DFT results

Calculations on Au_Pt (site 2 of 2) in RhPt4Pd7 intermetallic (space group P-3m1) (8.33% Au-doped) with DFT-HSE06 yield a density of states within about 0.4 eV of the Fermi energy of 1.169 states/eV per atom.

Calculations on the (11-20) surface of CsRbAuCl (cesium rubidium gold chloride) (space group R3m) (slab thickness = 9.6 Å) with r2SCAN+D3(BJ) yield a calculated electronic band gap of 3.19 eV.

With PET-MAD-S 1.6 (machine-learned potential), we obtain for the (10-11) surface of Ta7V6 intermetallic (space group R-3m) (slab thickness = 4.3 Å) a surface formation energy of 2.87 J/m^2.

Calculations on a neutral P vacancy (4-fold site) in Na3Ca3InP4 (space group P63mc) (44-atom cell, from the pure elements) with DFT-PBEsol yield a formation energy E_f of 2.86 eV.

Calculations on the (110) surface of IrNiO4 (iridium nickel oxide) (space group I4_1md) (slab thickness = 6.6 Å) with DFT-r2SCAN yield a magnetic moment of 0.31 μB per atom.

Calculations on Y6Se2S3 (space group C2/m) with DFT-r2SCAN yield a lattice constant a of 6.795 angstrom, a b-axis length of 3.925 angstrom and a unit cell dimension c of 19.61 angstrom.

With MS-PBEl, we obtain for the (10-11) surface of hcp Sn (space group P63/mmc) (10.2 Å film) a calculated electronic band gap of 0.00 eV. As measured, bulk Sn (α (gray tin)) has a band gap of 0.0 eV.

Calculations on the (100) surface of K2CdCl4 (potassium cadmium chloride) (space group C2/m) (slab thickness = 11.5 Å) with HISS yield a calculated direct band gap of 5.963 eV.

With DFT-HSE06, we obtain for the (111) surface of Rh3Ni (space group Pm-3m) (10.7 Å film) (remark: doubtful) a work function φ of 4.74 eV.

With HSE12, we obtain for the (010) surface of LiC2HO2 (space group P-1) (slab thickness = 14.1 Å) an IP of 7.63 eV.

With DFT-r2SCAN, we obtain for the (10-10) surface of β-niobium hemicarbide (slab thickness = 10.9 Å) an avg. NN distance r_NN of 2.134 angstrom, a geometric slab thickness excluding atomic radii of 9.252 angstrom and a shortest nearest-neighbor distance of 2.028 angstrom.

With DFT-r2SCAN, we obtain for vanadium replacing niobium in Hf4NbC4 (hafnium niobium carbide) (space group I4/m) (1 out of 4) a DOS spin polarization near E_F of 6.62 %.

Calculations on Vac_In× (site 1 of 7) in In7P2As2Sb3 (space group P1) (vs. pure elements, 28 atoms/cell) with DFT-HSE06 (remark: doubtful: it includes the strain energy of another functional's geometry) yield a formation energy E_f of 3.96 eV.

With WC, we obtain for the (0001) surface of Rh3Al4 intermetallic (space group R-3m) (slab thickness = 20.2 Å) a density of states within about 0.2 eV of the Fermi energy of 0.464 states/eV per atom.

Calculations on Pd3AuBi2Sb6 (palladium gold bismuth antimonide) (space group R-3) with PET-OMat-S (machine-learned potential) yield a bulk modulus B_0 of 76 GPa.

Calculations on Ti6Pb2O (titanium lead oxide) (space group P-3m1) with DFT-PBEsol (remark: without LO-TO splitting) yield a highest Γ-point phonon frequency of 509 cm-1.